{"compound": "H-terminated Si(001)-(2×1) with one subsurface Ge atom directly below the reaction site", "system": "reaction Si3H8(g) + H* → SiH3* + Si2H6(g) (exchange with a surface group; the molecule's Si atom gives one of its own H atoms to the leaving group, and takes the surface's) at a surface Si atom, slab model with a 2.36 nm² lateral cell", "method": "transition-state theory on ωB97M-V//r2SCAN+rVV10 with a CCSD(T) cluster correction", "remark": "not checked against measurements; a higher saddle may lie on the way; a lower path may exist", "log10 of the number of barrier crossings per second per free site from the gas at 1 Torr, 400 °C": -10.2, "log10 of the number of barrier crossings per second per free site from the gas at 1 Torr, 600 °C": -7.5, "log10 of the number of barrier crossings per second per free site from the gas at 1 Torr, 800 °C": -5.8, "log10 of the number of barrier crossings per second per free site from the gas at 1 Torr, 1000 °C": -4.6, "log10(k/s⁻¹) from the adsorbed state at 400 °C": -2.4, "log10(k/s⁻¹) from the adsorbed state at 600 °C": 1.0}
{"compound": "fluorinated monoclinic HfO2(-111), with 18.3 F per nm²", "system": "band of the Hf-F stretch of F bonded to Hf (6 modes per cell), computational cell 1.3 nm² in area", "method": "rev-vdW-DF2", "remark": "not checked against measurements", "IIR per cell (E ⊥ surface) [km/mol]": 200}
{"compound": "InP:S (F-43m, N_S = 7.3×10²⁰ cm⁻³, 3.7% of P sites)", "system": "periodically repeated neutral impurity, at the pure host's r2SCAN+rVV10 lattice constants, SOC not included", "method": "LAK on r2SCAN geometries", "remark": "not checked against measurements", "shift of the valence band maximum on doping, referenced to the host atomic cores [eV]": -0.065, "valence-band-edge spectral weight after doping [%]": 97, "S contribution to the valence band maximum [%]": 1.1, "doping-induced conduction band edge shift (aligned at the host cores) [eV]": -0.164, "remaining spectral weight at the bottom of the conduction band [%]": 89, "percentage contribution of sulfur to the conduction band minimum (CBM) [%]": 3.8}
{"compound": "H atom transfer from adsorbed SiH3N(CH3)2 to the Si-terminated CoSi2(111) surface, leaving SiH2N(CH3)2*", "method": "harmonic transition-state theory on rev-vdW-DF2", "remark": "this method missed its lab check on barriers; the saddle is mainly another motion than the bond's breaking", "log10 of the rate constant of the forward reaction in s⁻¹ at 200 °C": 8.5, "log10 of the rate constant of the forward reaction in s⁻¹ at 300 °C": 9.2, "log10 of the rate constant of the forward reaction in s⁻¹ at 400 °C": 9.7, "lg(k_rev/s⁻¹) at 300 °C, site-normalised, unit coverages": -0.4, "log10 of the reactive sticking coefficient at 300 °C": -0.9}
{"compound": "gas-phase reaction Sc(tBu)Cl2 → ScCl2 + tBu", "method": "PBE0-D3(BJ)", "remark": "not checked against measurements", "enthalpy of bond dissociation at 298 K [kJ mol⁻¹]": 240.6, "ΔS_rxn at 298 K and 1 bar [J/(mol K)]": 178}
{"compound": "InGaZnO4 in a low-density amorphous state at 5.24 g/cm³", "system": "Zn atom (bonded to 4 O; 2.97 Å from the defect) at an O vacancy holding two H (charge +2; as one H on metal and a hydroxyl; the missing O was bonded to 1 In, 1 Ga and 1 Zn; nearest metals Ga at 1.6 Å, Zn at 2.0 Å, Zn at 3.0 Å, In at 3.0 Å and In at 3.6 Å)", "method": "HSE06 on r2SCAN geometries", "remark": "such values missed their lab check; a learned potential made the glass", "QCC C_Q for Zn-67 [MHz]": 29.5}
{"compound": "3C-SiC", "space_group": "F-43m", "system": "Ti on Si's site, with the pure elements as reservoirs", "method": "r2SCAN with HSE06 band edges", "remark": "not checked against measurements", "E_form (EF at midgap) [eV]": 1.02, "most stable charge state with the Fermi level at midgap [e]": 0.00}
{"compound": "AlN in the flat-layer P6_3/mmc-type hexagonal structure (planarity imposed), with Zn on 16.7% and Ta on 8.33% of cation sites", "system": "0 GPa, Al36Zn8Ta4N48 quasirandom supercell, single configuration", "method": "r2SCAN+rVV10", "effective coordination number of nitrogen": 4.5, "d_mean(N), bond length [angstrom]": 1.970}
{"compound": "titanium disilicide (TiSi2)", "space_group": "#70", "system": "Rh_i diffusion, cell setting with a < b < c", "method": "DFT-r2SCAN", "Bader charge on Rh at the saddle point [e]": -1.14, "transition-state rhodium magnetic moment [Bohr magnetons]": 0.0, "saddle-point relaxation volume [Å3]": 20.7, "closest Rh-Si contact in the saddle-point configuration [angstrom]": 2.30, "closest Rh-Ti contact in the saddle-point configuration [angstrom]": 2.52}
{"compound": "one W atom on free-standing monolayer 1H-WS2 with a vacancy of one W and all its six S neighbours", "method": "HSE06+rVV10 on r2SCAN+rVV10 geometries", "remark": "not checked against measurements; the empty opening is metastable; assumes that the spin changes freely; leaving the opening costs more", "through-sheet diffusion barrier from where the atom lands [eV]": 0.41}
{"compound": "amorphous indium gallium zinc oxide with an atomic ratio of In:Ga:Zn = 1:3:6", "system": "Zn atom (bonded to 4 O at 1.91 to 2.03 Å), defect-free quenched configuration #4", "method": "DFT-r2SCAN", "remark": "such values missed their lab check; a learned potential made the glass", "QCC C_Q for Zn-67 [MHz]": 23.6, "electric field gradient asymmetry parameter": 0.65}
{"compound": "antiparallel bilayer of GaSe in AbbA BaaB stacking", "system": "site order: bottom to top, uppercase = anion", "method": "DFT (LDA)", "remark": "not checked against measurements", "d_int (distance between the layers' facing atomic planes) [angstrom]": 3.143, "rigid-layer shear (C) mode frequency [cm-1]": 13.1, "layer-breathing mode (LBM) frequency for rigid layers [cm-1]": 25.7}
{"compound": "pristine Ru(0001)", "system": "reaction CoCp(CO)2 → CoCp(CO)2* (between the inhibitors; CoCp(CO)2 = dicarbonyl(cyclopentadienyl)cobalt) at a full inhibitor layer of (dimethylamino)trimethylsilane (bound by SiMe3(NMe2) → SiC5H14N* + ½ H2; 1.9 per nm²), supercell area 1.57 nm², p_gas = 10 Pa", "method": "transition-state theory on rev-vdW-DF2//r2SCAN+rVV10", "remark": "not checked against measurements; from a constrained structure, not a true saddle; the inhibitors move aside, over an unknown barrier; the top may be a constrained point on the way into the layer; with estimated vibrations", "log10 of the forward rate constant from the adsorbed state (s⁻¹) at 250 °C": 2.5}
{"compound": "gas-phase DEA channel Mo(CO)(N2) + e⁻ → Mo(CO)⁻ + N2", "method": "r2SCAN-D4//ωB97X-D3(BJ)", "remark": "not checked against measurements; a ground state's spin is unsure", "thermodynamic energy threshold E_thr at 0 K [eV]": 0.26}
{"compound": "the aqueous cleavage of the Hf-N bond of Hf(NH2)3-NHHf(NH2)3 (a cluster model of a nitrogen-rich nitride of Hf) by acid hydrolysis with H3O⁺", "system": "3 further explicit waters, etchant at 1 mol/L, hydrolysis", "method": "r2SCAN-D4/SMD//B3LYP-D4", "remark": "this method missed its lab check; the change with temperature is unreliable; the metal has fewer neighbors than in many solids, so may react far more easily than its film; the metal may hold too few waters; ωB97M-V's barriers on metals are below measured ones; forms with a further bridge, which can be much lower, were left out", "lg(k/s⁻¹) per bond from Eyring theory at 80 °C and c(etchant) = 1 mol/L": 8.5, "lg(k/s⁻¹) per bond from Eyring theory at 160 °C and c(etchant) = 1 mol/L": 9.6}
{"compound": "AlN", "space_group": "P63mc", "system": "interstitial Na at the I1 stacking fault on (0001), charge +1", "method": "PBEsol on r2SCAN geometries", "remark": "not checked against measurements", "minimum segregation energy over sites in the planar fault, for the side of the polar fault on which the defect has the lower energy, negative if bound to the fault [eV]": 1.175, "dopant segregation energy at the most favorable site near the fault, taken from the side of the polar fault with the lower dopant energy, negative values meaning segregation is favored [eV]": 0.005}